Computed values

Q: What does r2SCANh give for Sr8Pt8Te9O47 (P1, No. 1) (nonmagnetic calculation)?
A: The formation energy from the elements is -1.51 eV/atom.

Task: estimate the DFT-r2SCAN result for Gd3Y3Fe23 (R3m, No. 160).
Answer: formation energy from the elements -0.02 eV/atom

Q: What does rev-vdW-DF2 give for NaTbO2 (I4_1/amd, No. 141)?
A: The formation energy from the elements is -2.94 eV/atom.

Q: What does r2SCAN+rVV10 give for Ni6Zn3In (P2_1/m, No. 11)?
A: The formation energy from the elements is -0.16 eV/atom.

Q: What does r2SCAN+rVV10 give for Rb3InAs2 (Ibam, No. 72)?
A: The formation energy from the elements is -0.59 eV/atom.

Task: estimate the r2SCANh result for Zn12HfGe5O24 (P1, No. 1).
Answer: formation energy from the elements -1.88 eV/atom

Q: What does DFT-r2SCAN give for Tb4ZnSi3 (Pmm2, No. 25)?
A: The formation energy from the elements is -0.78 eV/atom.

Task: estimate the DFT-r2SCAN result for CaAl2Se2S2 (Cccm, No. 66).
Answer: formation energy from the elements -1.51 eV/atom

Q: What does DFT-r2SCAN give for wurtz-stannite Cu2MgSiSe4?
A: The formation energy from the elements is -0.64 eV/atom.

Task: estimate the DFT-r2SCAN result for Ba8Au5 (C2/m).
Answer: formation energy from the elements -0.62 eV/atom

Task: estimate the DFT-r2SCAN result for Rh6ZnIn5 (Cmmm).
Answer: formation energy from the elements -0.52 eV/atom

Task: estimate the r2SCAN+rVV10 result for Sb2TeS2 (R3m).
Answer: formation energy from the elements -0.21 eV/atom